Computed values

| compound | symmetry | method | result |
|---|---|---|---|
| triclinic MgV<sub>6</sub>O<sub>5</sub>F<sub>19</sub> | #1 | r²SCAN+U+rVV10 | in-plane electron effective mass 9.8 m0; DOS effective mass m<sub>d</sub>* of the conduction band 12 m0; N<sub>c</sub> at 300 K 1e+21 cm^-3; energy difference from the first conduction band to the next with the same spin 0.01 eV; valence-band hole effective mass 12 m0; in-plane hole effective mass 7.8 m0 |
| triclinic LiI<sub>2</sub>Br | #1 | r²SCAN+rVV10 | in-plane electron effective mass 4.7 m0; DOS effective mass m<sub>d</sub>* of the conduction band 6.5 m0; N<sub>c</sub> at 300 K 4.2e+20 cm^-3; spacing of the two lowest CBs 0.47 eV; valence-band hole effective mass 1.6 m0; in-plane hole effective mass 1.1 m0 |
| orthorhombic CuAsS<sub>2</sub> | #62 | r²SCAN+rVV10 | in-plane electron effective mass 0.31 m0; DOS effective mass m<sub>d</sub>* of the conduction band 2.2 m0; N<sub>c</sub> at 300 K 8.4e+19 cm^-3; spacing of the two lowest CBs 0.00 eV; valence-band hole effective mass 0.90 m0; in-plane hole effective mass 0.65 m0 |
| monoclinic Pb<sub>2</sub>PuO<sub>5</sub> | #12 | r2SCAN | in-plane electron effective mass 5.0 m0; DOS effective mass m<sub>d</sub>* of the conduction band 6.8 m0; N<sub>c</sub> at 300 K 4.4e+20 cm^-3; energy difference from the first conduction band to the next with the same spin 0.12 eV; in-plane hole effective mass 40 m0; density-of-states mass m<sub>d</sub>* for holes 23 m0 |
| orthorhombic TiOBr | #59 | r²SCAN+U+rVV10 | in-plane electron effective mass 1.4 m0; DOS effective mass m<sub>d</sub>* of the conduction band 5.1 m0; N<sub>c</sub> at 300 K 2.9e+20 cm^-3; energy difference from the first conduction band to the next with the same spin 0.32 eV; valence-band hole effective mass 3.7 m0; in-plane hole effective mass 2.8 m0 |
| monoclinic Ta<sub>2</sub>VS<sub>6</sub> | #8 | r²SCAN+rVV10 | in-plane electron effective mass 3.4 m0; DOS effective mass m<sub>d</sub>* of the conduction band 10 m0; N<sub>c</sub> at 300 K 8.1e+20 cm^-3; energy difference from the first conduction band to the next with the same spin 0.00 eV; valence-band hole effective mass 6.0 m0; in-plane hole effective mass 4.3 m0 |
| monoclinic Tl<sub>2</sub>TiS<sub>3</sub> | #11 | r²SCAN+rVV10 | in-plane electron effective mass 1.3 m0; DOS effective mass m<sub>d</sub>* of the conduction band 3.1 m0; N<sub>c</sub> at 300 K 1.4e+20 cm^-3; spacing of the two lowest CBs 0.06 eV; valence-band hole effective mass 0.47 m0; in-plane hole effective mass 0.36 m0 |
| orthorhombic Au<sub>2</sub>GeS<sub>3</sub> | #36 | r²SCAN+rVV10 | in-plane electron effective mass 0.49 m0; DOS effective mass m<sub>d</sub>* of the conduction band 0.73 m0; N<sub>c</sub> at 300 K 1.6e+19 cm^-3; spacing of the two lowest CBs 0.67 eV; valence-band hole effective mass 0.64 m0; in-plane hole effective mass 0.62 m0 |
| monoclinic GeSeS | #14 | r²SCAN+rVV10 | in-plane electron effective mass 0.91 m0; DOS effective mass m<sub>d</sub>* of the conduction band 1.1 m0; N<sub>c</sub> at 300 K 2.8e+19 cm^-3; spacing of the two lowest CBs 0.09 eV; valence-band hole effective mass 1.1 m0; in-plane hole effective mass 0.87 m0 |
| C8H8Cl2N4Zn | Ccce | r²SCAN+rVV10 | in-plane electron effective mass 5.6 m0; DOS effective mass m<sub>d</sub>* of the conduction band 3.6 m0; N<sub>c</sub> at 300 K 1.7e+20 cm^-3; spacing of the two lowest CBs 0.00 eV; valence-band hole effective mass 4.0 m0; in-plane hole effective mass 3.9 m0 |
| triclinic MgSnGe<sub>2</sub>Cl<sub>8</sub> | #2 | r²SCAN+rVV10 | in-plane electron effective mass 1.3 m0; DOS effective mass m<sub>d</sub>* of the conduction band 1.6 m0; N<sub>c</sub> at 300 K 5.3e+19 cm^-3; spacing of the two lowest CBs 0.16 eV; valence-band hole effective mass 1.5 m0; in-plane hole effective mass 1.4 m0 |
| monoclinic SrCaBr<sub>4</sub> | #10 | r²SCAN+rVV10 | in-plane electron effective mass 0.61 m0; DOS effective mass m<sub>d</sub>* of the conduction band 0.90 m0; N<sub>c</sub> at 300 K 2.1e+19 cm^-3; spacing of the two lowest CBs 0.16 eV; valence-band hole effective mass 1.2 m0; in-plane hole effective mass 2.0 m0 |
| (H3O)UVO6 | P21/c | r²SCAN+rVV10 | in-plane electron effective mass 3.8 m0; DOS effective mass m<sub>d</sub>* of the conduction band 7.8 m0; N<sub>c</sub> at 300 K 5.4e+20 cm^-3; spacing of the two lowest CBs 0.00 eV; valence-band hole effective mass 3.5 m0; in-plane hole effective mass 3.7 m0 |
| Br2I2Th | C2/m | r²SCAN+rVV10 | in-plane electron effective mass 6.5 m0; DOS effective mass m<sub>d</sub>* of the conduction band 5.2 m0; N<sub>c</sub> at 300 K 3e+20 cm^-3; spacing of the two lowest CBs 0.07 eV; valence-band hole effective mass 1.4 m0; in-plane hole effective mass 1.0 m0 |
| monoclinic CaPaBr<sub>6</sub> | #12 | r²SCAN+rVV10 | in-plane electron effective mass 4.3 m0; DOS effective mass m<sub>d</sub>* of the conduction band 6.7 m0; N<sub>c</sub> at 300 K 4.4e+20 cm^-3; energy difference from the first conduction band to the next with the same spin 0.02 eV; energy distance to the bottom of the conduction band of opposite spin 0.48 eV; density-of-states mass m<sub>d</sub>* for holes 22 m0 |
| MgPtF6 | C2/m | r²SCAN+rVV10 | in-plane electron effective mass 2.7 m0; DOS effective mass m<sub>d</sub>* of the conduction band 5.6 m0; N<sub>c</sub> at 300 K 3.3e+20 cm^-3; spacing of the two lowest CBs 0.09 eV; valence-band hole effective mass 4.7 m0; in-plane hole effective mass 3.2 m0 |